Formula & Symmetry & System & Theory & Remark & Result \\
\hline
Al3GaSe4 & I422 & at 3 GPa & revPBE & - & mean density of states in a window of roughly ±0.2 eV centred on EF 0.053 states/eV per atom \\
AuIn & P-3m1, trigonal & - & TPSS & - & mean density of states in a window of roughly ±0.2 eV centred on EF 0.399 states/eV per atom \\
Bi2RuCoO6 & C2/m, monoclinic & at a pressure of 3 GPa & r²SCAN & doubtful & mean density of states in a window of roughly ±0.2 eV centred on EF 0.182 states/eV per atom; degree of spin polarisation around EF -41.85 %; highest spin moment of any atom 2.440 μB \\
BaAg2As2 & I4/mmm, tetragonal & under uniaxial strain of +4.5% in the [100] direction & GGA-PBEsol & - & mean density of states in a window of roughly ±0.2 eV centred on EF 0.376 states/eV per atom; elastic strain energy 9.838 meV/atom; σ (uniaxial, tension positive) 3.116 GPa \\
LiBSeTe & Pmm2, orthorhombic & at the lattice parameters of LiBSTe & LAK & - & mean density of states in a window of roughly ±0.2 eV centred on EF 0.151 states/eV per atom; average Fermi velocity 10.26 10⁵ m/s \\
Co4TiAl3 & Im-3m & - & LDA & - & mean density of states in a window of roughly ±0.2 eV centred on EF 0.555 states/eV per atom; highest spin moment of any atom 0.000 μB \\
W3Nb & Pm-3m, cubic & - & LDA & - & mean density of states in a window of roughly ±0.2 eV centred on EF 1.393 states/eV per atom; average Fermi velocity 3.450 10⁵ m/s \\
AuPdIn & P63/mmc & - & GGA-PBEsol & - & mean density of states in a window of roughly ±0.2 eV centred on EF 0.327 states/eV per atom \\